zinc scandium oxide (Zn$_2$Sc$_6$O) (#225); PBEsol; lowest ω$_{opt}$(Γ) (< 0 if imaginary) -65.47 cm⁻¹
Mn-Co compound MnCo (#51), biaxial ε$_∥$ = +1%, (001) plane; PBEsol; lowest ω$_{opt}$(Γ) (< 0 if imaginary) 156.8 cm⁻¹
CdZn6S7 (R3m); PBEsol; lowest ω$_{opt}$(Γ) (< 0 if imaginary) 31.86 cm⁻¹
Ni-In compound Ni$_3$In (#221), +1% [110] uniaxial strain; PBEsol; lowest ω$_{opt}$(Γ) (< 0 if imaginary) 129.1 cm⁻¹
copper cadmium titanium sulfide (Cu$_2$CdTiS$_4$) (#121), -1.5% [100] uniaxial strain; PBEsol; lowest ω$_{opt}$(Γ) (< 0 if imaginary) 57.22 cm⁻¹
D022 VPd3 (I4/mmm), -1% biaxial strain in the (001) plane; r2SCAN; lowest ω$_{opt}$(Γ) (< 0 if imaginary) 143.5 cm⁻¹
ReNbSeTe$_3$ (#156); r²SCAN+rVV10; lowest ω$_{opt}$(Γ) (< 0 if imaginary) 24.07 cm⁻¹
Ti-Ta-W-Ga compound TiTaWGa (#216); PBEsol; lowest ω$_{opt}$(Γ) (< 0 if imaginary) 147.0 cm⁻¹
Sb$_3$As (#166); PBEsol; lowest ω$_{opt}$(Γ) (< 0 if imaginary) 43.65 cm⁻¹
Li$_2$B$_2$ZrO$_6$ (#166); MACE-MPA-0 (machine-learned potential); lowest ω$_{opt}$(Γ) (< 0 if imaginary) -162.7 cm⁻¹
gallium aluminum telluride (Ga$_7$AlTe$_8$) (#156); rVV10; lowest ω$_{opt}$(Γ) (< 0 if imaginary) 11.69 cm⁻¹
InFeB2O6 (R-3), +2% uniaxial strain along [11-20]; r2SCAN (remark: not the ground state); lowest ω$_{opt}$(Γ) (< 0 if imaginary) 176.6 cm⁻¹